Calculations on cubic beryllium sulfide (100) on top of orthorhombic Ag2BaSnS4 (001), lattice match 2 with r2SCAN+rVV10 yield an interface separation energy of 1.05 J m-2, a minimum interfacial distance of 2.13 Å and an interfacial dipole energy of 1.87 eV.
Calculations on monoclinic lithium orthotantalate (001) on top of monoclinic gallium oxide (100) with r2SCAN+rVV10 yield an interface separation energy of 1.80 J m-2, a minimum interfacial distance of 1.94 Å and an interfacial dipole energy of -0.385 eV.
Calculations on cubic lanthanum antimonide (100) on top of cubic barium sulfide (100), lattice match 2 with r2SCAN+rVV10 with HSE06 band edges (remark: this method failed a lab check: a barrier's change between two metals on one substrate) yield an n-type barrier height of 1.13 eV and a p-type barrier height of 1.93 eV.
With r2SCAN+rVV10, we obtain for rutile iridium oxide (100) on top of monoclinic AlGa3N4 (010) [wurtzite (11-20)] (remark: this method failed a lab check: work of separation) an interface separation energy of 2.42 J m-2.